Simulation summary

Within hybrid DFT (HSE06), polar orthorhombic (Pca21) ZrO₂ with Mg on 6.25% of the cation sites and Ta on 12.5% of the cation sites (stress-free, one quasi-random Zr26Ta4Mg2O64 cell) (remark: not checked against measurements) is found to have an orientationally averaged ε∞ of 4.67. Within DFT-LDA, P21/c HfO₂ with 6.25% La on the cation sublattice, 1.56% compensating vacancies on the O sublattice and sequential dopant filling of adjacent (010) cation planes (indexed in the polar cell) (stress-free, Hf30La2O63 cell) (remark: not checked against measurements) is found to have an orientationally averaged ε∞ of 4.99.